Calculated properties

| Formula | Case | Functional | Remark | Electron affinity [eV] |
|---|---|---|---|---|
| GeSnSe4 | sheet | HSE06 | - | 5.36 |
| ordered BaSn0.5Ge0.5S2 | atomically thin sheet | HSE06@PBE | doubtful | 2.06 |
| Pb3GeSSe2Te | atomically thin sheet, +1.5% uniaxial strain along the shortest lattice vector, other dimensions fixed | PBEsol | doubtful | 3.71 |
| ordered TlCl0.5I0.5 | atomically thin sheet, in-plane strain: +1.5%, biaxial | HSE06@PBE | doubtful | 2.70 |
| GaTe | sheet, +6% biaxial strain in its plane | r2SCAN | - | 4.48 |
| GeSnS2Se2 | sheet, +1.2% uniaxial strain along a shortest lattice vector | PBEsol | - | 5.59 |
| ordered W0.5Mo0.5O3 | atomically thin sheet, in-plane strain: +0.75%, biaxial | PBEsol | doubtful | 6.95 |
| ordered MoS1.5Se0.5 | atomically thin sheet, in-plane strain: +0.5%, biaxial | LDA | doubtful | 4.16 |
| ordered MoSSe0.5Te0.5 | atomically thin sheet | r2SCAN | doubtful | 3.57 |
| Hf2TiS6 | sheet, on the lattice of Hf2ZrS6 | PBEsol | - | 5.61 |
| Sc2Te3 | atomically thin sheet | HSE06 | - | 4.44 |
| ordered Sn0.5Ge0.5S2 | atomically thin sheet, using the SnGeSe4 cell parameters | HSE06 | - | 5.69 |